DFT results

When an In atom (with a share of the trapped electrons; neighbours O at 2.10, 2.36, 2.55 and 2.60 Å; nearest metal In at 3.32 Å; 1.81 Å from the defect) at an O vacancy (charge 0; the missing O was bonded to 3 In; nearest metals In at 1.8 Å, In at 2.3 Å, In at 2.3 Å, Ga at 3.6 Å and Zn at 3.6 Å) in amorphous InGaZnO4 with a low mass density of 5.53 g cm⁻³ is calculated with LAK on r2SCAN geometries (remark: such values missed their lab check, which had only other elements; a learned potential made the glass), the C_Q (e²qQ/h) of ¹¹⁵In is -437 MHz and the quadrupole asymmetry parameter η is 0.39.